Computed values

Compound & Symmetry & Method & CBM effective mass [m_0] \\
\hline
C$_{8}$H$_{10}$Cl$_{2}$O$_{4}$Pb$_{2}$ & P2$_{1}$/c, no. 14 & r²SCAN+rVV10 & 1.80 \\
Pr$_{2}$ZnGeO$_{6}$ & R$\bar{3}$, no. 148 & r2SCAN & 0.52 \\
K2MgPt2O6 & C2/m & r2SCAN & 1.90 \\
Li$_{3}$NdY$_{2}$Se$_{6}$ & C2/m, no. 12 & r2SCAN & 0.46 \\
La$_{2}$MnGaO$_{6}$ & P2$_{1}$/c, no. 14 & r²SCAN+U & 1.80 \\
ThTe$_{3}$ & P2$_{1}$/m, no. 11 & r²SCAN+rVV10 & 0.33 \\
ReO$_{2}$F$_{3}$ & P2$_{1}$/c, no. 14 & r²SCAN+rVV10 & 26.00 \\
C$_{8}$H$_{12}$N$_{2}$O$_{2}$ & P2$_{1}$/c, no. 14 & r²SCAN+rVV10 & 26.00 \\
Na$_{3}$GaS$_{3}$ & P2$_{1}$/c, no. 14 & r2SCAN & 0.32 \\
ordered Cs$_{0.5}$Na$_{0.5}$H & P4/nmm, no. 129 & r2SCAN & 0.51 \\
Na$_{3}$AgF$_{7}$ & Cm, no. 8 & r2SCAN & 6.20 \\
Ca$_{6}$Si$_{2}$NH & P2$_{1}$/c, no. 14 & r2SCAN & 0.38 \\
La$_{2}$AgInSe$_{5}$ & Pnma, no. 62 & r²SCAN+rVV10 & 0.43 \\
RbLiAgBr$_{3}$ & P2$_{1}$/m, no. 11 & r²SCAN+rVV10 & 0.42 \\
GaF$_{3}$ & Cmcm, no. 63 & r2SCAN & 0.52 \\
MgTiO(BO3) & P21/c & r²SCAN+U & 5.50 \\
ordered W$_{0.5}$Mo$_{0.5}$SeS & P$\bar{6}$m2, no. 187 & r²SCAN+rVV10 & 0.44 \\
Na$_{3}$RhTi$_{2}$S$_{6}$ & C2/m, no. 12 & r2SCAN & 2.90 \\
RbAlF$_{4}$ & P4/mmm, no. 123 & r2SCAN & 0.51 \\
KUCl$_{4}$ & C2/c, no. 15 & r²SCAN+U & 0.33 \\
BaNiCo2F8 & P-1 & r²SCAN+U & 3.40 \\
Rb$_{4}$IO$_{5}$ & I4, no. 79 & r2SCAN & 3.80 \\
CrH$_{2}$P$_{3}$O$_{10}$ & P2$_{1}$/c, no. 14 & r²SCAN+U & 36.00 \\
Na$_{2}$UZrN$_{4}$ & P2/m, no. 10 & r2SCAN & 2.30 \\